Computed values

MgVO3 in #63 (+1.6% biaxial strain in the (100) plane) was studied in GGA-PBEsol, where its maximum atom-resolved spin moment equals 0.695 μ_B, its strain energy equals 5.552 meV/atom and its ⟨σ_∥⟩ (tension positive) equals 4.039 GPa.
Within GGA-PBEsol, D019 Fe3Ga is found to have a maximum atom-resolved spin moment of 2.144 μ_B. Experiment gives Fe3Ga (Fm-3m) an ordered moment of 2.18 μB (for Fe, 298 K, site D).